Within r2SCAN, a neutral Zr vacancy in HfZrIr4Zn2 (P4/mmm) (32-atom cell) is found to have an average outward displacement of the defect's nearest neighbors of -0.082 angstrom and a largest host-atom relaxation distance of 0.082 angstrom.
Within r2SCAN, a neutral platinum-site vacancy (5-fold site) in tetragonal Ge4 In1 Pt3 Sr2 (P-4m2, No. 115) (supercell of 30 atoms) is found to have an average outward displacement of the defect's nearest neighbors of -0.049 angstrom and a largest host-atom relaxation distance of 0.196 angstrom.
Within r2SCAN, a neutral copper-site vacancy in tetragonal Cu2 Ga1 Hf2 (P4/mbm, No. 127) (supercell of 30 atoms) is found to have an average outward displacement of the defect's nearest neighbors of -0.030 angstrom and a largest host-atom relaxation distance of 0.094 angstrom.
Within r2SCAN, a neutral zirconium-site vacancy (next to 12 Cr and 4 Zr) in trigonal Al1 Cr8 Zr3 (P3m1, No. 156) (supercell of 36 atoms) is found to have an average outward displacement of the defect's nearest neighbors of -0.001 angstrom and a largest host-atom relaxation distance of 0.284 angstrom.
A neutral palladium-site vacancy in tetragonal Ca3 Pd2 (P4/mbm, No. 127) (supercell of 30 atoms) was studied in r2SCAN, where its average outward displacement of the defect's nearest neighbors equals 0.063 angstrom and its largest host-atom relaxation distance equals 0.117 angstrom.
A neutral Ti-on-Al antisite in TiMo5PtAl (Pmm2) (32-atom cell) was studied in r2SCAN, where its average outward displacement of the defect's nearest neighbors equals 0.016 angstrom and its largest host-atom relaxation distance equals 0.040 angstrom.
Neutral antisite platinum on the aluminum sublattice (next to 4 Pt and 3 Ru) in monoclinic Al4 Ni1 Pt4 Ru3 (Cm, No. 8) (supercell of 36 atoms) was studied in r2SCAN, where its average outward displacement of the defect's nearest neighbors equals 0.034 angstrom and its largest host-atom relaxation distance equals 0.142 angstrom.
Neutral antisite scandium on the iridium sublattice (site 3 of 3) in orthorhombic Ir5 Pt1 Sc6 (Cmmm, No. 65) (supercell of 36 atoms) was studied in r2SCAN, where its average outward displacement of the defect's nearest neighbors equals 0.027 angstrom and its largest host-atom relaxation distance equals 0.126 angstrom.